DFT results

1. Si(100)-(2×1), with one OH and one H on each dimer, and every OH on the same side of the row, reaction O-H* + GaMe3 → O-GaMe2* + CH4 (first ligand exchange), 1.18 nm² cell: transition-state theory on ωB97M-V//r²SCAN+rVV10 (remark: r2SCAN+rVV10 missed its lab check on barriers) common logarithm of the barrier-crossing frequency per free site, in s⁻¹, from the gas at 1 Torr and 100 °C -1.5, common logarithm of the barrier-crossing frequency per free site, in s⁻¹, from the gas at 1 Torr and 200 °C -1.2, common logarithm of the barrier-crossing frequency per free site, in s⁻¹, from the gas at 1 Torr and 300 °C -0.9, common logarithm of the barrier-crossing frequency per free site, in s⁻¹, from the gas at 1 Torr and 400 °C -0.7, common logarithm of the rate constant in s⁻¹ for the adsorbed reactant to cross the barrier at 100 °C -0.3, common logarithm of the rate constant in s⁻¹ for the adsorbed reactant to cross the barrier at 200 °C 2.5
2. α-cristobalite SiO$_{2}$(101) with a surface F concentration of 4.9 × 10¹⁴ atoms/cm², etch step (*O)SiF3 + COF2(g) → *OCOF + SiF4(g) (COF2 breaking the last Si-O back bond; once the site has reacted with 2 HF), 1.63 nm² surface cell: transition-state theory on r²SCAN+rVV10 (remark: this method missed its lab check on barriers) log10 of the elementary-step rate per free surface site in s⁻¹ from the gas at p = 1 Torr and T = 25 °C -27.4, log10 of the elementary-step rate per free surface site in s⁻¹ from the gas at p = 1 Torr and T = 250 °C -15.9, log10 of the elementary-step rate per free surface site in s⁻¹ from the gas at p = 1 Torr and T = 600 °C -9.6, log10 of the rate constant in s⁻¹ for passage from the adsorbed state through the TS at 25 °C -23.0, log10 of the rate constant in s⁻¹ for passage from the adsorbed state through the TS at 250 °C -8.9, log10 of the rate constant in s⁻¹ for passage from the adsorbed state through the TS at 600 °C -1.4